Computed values

With HSE06, we obtain for CsK₂Br₃ (Immm) a me* of 0.39 m0.